DFT results

crystal	system	method	remark	workfunction [eV]
tantalum disulfide	two-dimensional (2D) nanosheet, both in-plane lattice constants changed by +2%	PBEsol+SOC	-	5.99
WVS4	two-dimensional (2D) nanosheet, both in-plane lattice constants changed by -1.5%	GGA-PBE	-	5.79
NbSnS4	sheet	RPBE	-	5.66
Ge3S2Te3Se	two-dimensional (2D) nanosheet	rSCAN	doubtful	5.27
NiPS3	sheet	optB88-vdW	doubtful	5.13
NbWTe4	two-dimensional (2D) nanosheet, uniaxially strained in-plane by +3%, normal to a shortest lattice vector	GGA-PBE	-	4.92
VSn3S8	sheet	RPBE	doubtful: a missing or small moment may come from starting with too little spin, or none	5.90
HfSnSe4	two-dimensional (2D) nanosheet	GGA-PBEsol	-	5.92
nickel oxide	two-dimensional (2D) nanosheet	GGA-PBEsol	-	4.97
GaInSe3	sheet	DFT-LDA	-	6.05
MoReS4	two-dimensional (2D) nanosheet, both in-plane lattice constants changed by +0.8%	GGA-PBE	-	4.47
Mo2S3Se	two-dimensional (2D) nanosheet, at the lattice parameters of Ge2S3Se	GGA-PBEsol	doubtful	5.69